r2SCAN meta-GGA predicts that a Ga atom (bonded to 6 O at 1.92 to 2.18 Å) in Ga2O3 with an amorphous structure (quenched sample no. 8, free of defects) (remark: such values missed their lab check; a learned potential made the glass) has a NQCC C_Q for Ga-71 of 22.0 MHz and an asymmetry η_Q of the quadrupole coupling tensor of 0.36.
HSE06 on r2SCAN geometries gives a Ga atom (bonded to 4 O; 3.14 Å from the defect) at interstitial H (charge +1; as a hydroxyl; nearest metals Ga at 2.4 Å, Zn at 2.4 Å, Ga at 2.6 Å, Ga at 3.1 Å and Ga at 3.3 Å) in amorphous oxide of Ga and Zn in the atomic ratio 2:1 (remark: such values missed their lab check; a learned potential made the glass; the sign means little, as η is near 1) a NQCC C_Q for Ga-71 of -14.0 MHz.
LAK on r2SCAN geometries predicts that a Ga atom (bonded to 5 O; 3.08 Å from the defect) at interstitial H (charge -1; as H on metal; nearest metals Ga at 1.6 Å, Ga at 1.7 Å, Ga at 2.7 Å, Ga at 3.1 Å and Ga at 3.1 Å) in amorphous oxide of In and Ga in the atomic ratio 1:5 (remark: such values missed their lab check; a learned potential made the glass; usually not the lowest form at this charge) has a NQCC C_Q for Ga-71 of -5.7 MHz.
LAK on r2SCAN geometries gives a Ga atom (bonded to 4 O; 3.85 Å from the defect) at an O vacancy holding two H (charge +2; as one H on metal and a hydroxyl; the missing O was bonded to 2 Ga and 1 Zn; nearest metals Ga at 1.8 Å, Ga at 2.1 Å, Zn at 2.5 Å, Ga at 2.9 Å and Ga at 3.1 Å) in amorphous Ga-Zn oxide (Ga:Zn = 5:1) (remark: such values missed their lab check; a learned potential made the glass) a NQCC C_Q for Ga-71 of 32.5 MHz.
HSE06 on r2SCAN geometries gives a Ga atom (bonded to 4 O; 3.76 Å from the defect) at an O vacancy (charge +2; the missing O was bonded to 3 Ga; nearest metals Ga at 2.2 Å, Ga at 2.6 Å, Ga at 2.6 Å, Ga at 3.1 Å and Ga at 3.2 Å) in amorphous oxide of In and Ga in the atomic ratio 1:2 (remark: such values missed their lab check; a learned potential made the glass; includes a lasting rearrangement of the glass) a NQCC C_Q for Ga-71 of -10.4 MHz.
HSE06 on r2SCAN geometries predicts that a Ga atom (bonded to 4 O; 3.56 Å from the defect) at an O vacancy with one H 2.4 Å away (charge -1; as H on metal; the missing O was bonded to 1 Ga and 2 Zn; the metals nearest to the vacant site are Zn at 1.5 Å, Ga at 1.6 Å, Zn at 1.6 Å, Zn at 3.5 Å and Ga at 3.6 Å) in a-InGaZnO4 at a low density of 5.24 g/cm³ (remark: such values missed their lab check; a learned potential made the glass; metals trap two of the electrons, and in HSE06 such forms are almost never as stable as charge +1) has a NQCC C_Q for Ga-71 of 20.7 MHz.
r2SCAN meta-GGA gives a Ga atom (bonded to 4 O; 2.87 Å from the defect) at interstitial H (charge -1; as a hydroxyl; nearest metals Zn at 2.4 Å, Zn at 2.5 Å, In at 2.6 Å, Ga at 2.9 Å and Ga at 3.3 Å) in amorphous In-Ga-Zn oxide (In:Ga:Zn = 2:3:1) (remark: such values missed their lab check; a learned potential made the glass; metals trap two of the electrons, and in HSE06 such forms are almost never as stable as charge +1; includes a lasting rearrangement of the glass) a NQCC C_Q for Ga-71 of 19.4 MHz and an asymmetry η_Q of the quadrupole coupling tensor of 0.21.
HSE06 on r2SCAN geometries gives a Ga atom (bonded to 4 O; 3.99 Å from the defect) at an O vacancy (charge 0; the missing O was bonded to 1 In and 2 Ga; nearest metals Ga at 1.5 Å, In at 2.1 Å, Ga at 2.1 Å, In at 3.0 Å and In at 3.5 Å) in amorphous oxide of In and Ga in the atomic ratio 2:1 (remark: such values missed their lab check; a learned potential made the glass) a NQCC C_Q for Ga-71 of 23.8 MHz.
HSE06 on r2SCAN geometries gives a Ga atom (bonded to 4 O; 3.33 Å from the defect) at an O vacancy holding one H (charge +1; as H on metal; the missing O was bonded to 1 In and 2 Ga; nearest metals Ga at 1.8 Å, Ga at 2.2 Å, In at 3.3 Å, In at 3.4 Å and Ga at 3.5 Å) in amorphous In-Ga-Zn oxide (In:Ga:Zn = 1:2:1) (remark: such values missed their lab check; a learned potential made the glass) a NQCC C_Q for Ga-71 of 20.9 MHz.
r2SCAN meta-GGA predicts that a Ga atom (bonded to 5 O at 1.86 to 2.08 Å) (the lower in coupling of 2 such) in amorphous oxide of In and Ga in the atomic ratio 1:1 (quenched sample no. 6, free of defects) (remark: such values missed their lab check; a learned potential made the glass) has a NQCC C_Q for Ga-71 of -11.5 MHz and an asymmetry η_Q of the quadrupole coupling tensor of 0.49.
r2SCAN meta-GGA predicts that a Ga atom (bonded to 4 O; 3.27 Å from the defect) at interstitial H (charge -1; as a hydroxyl; nearest metals Zn at 2.5 Å, Zn at 2.6 Å, Zn at 3.0 Å, Ga at 3.0 Å and Zn at 3.2 Å) in amorphous oxide of Ga and Zn in the atomic ratio 1:1 (remark: such values missed their lab check; a learned potential made the glass; metals trap two of the electrons) has a NQCC C_Q for Ga-71 of 26.5 MHz and an asymmetry η_Q of the quadrupole coupling tensor of 0.26.